According to rVV10, SnSiSSe3 in P3m1 has a lowest optical phonon at the zone centre (negative if imaginary) of 26.67 cm⁻¹.
At the DFT-PBEsol level, In3GaAlP5 in R3m shows a transverse speed of sound in a polycrystal of 2.958 km/s and an elastic Debye temperature of 343.6 K.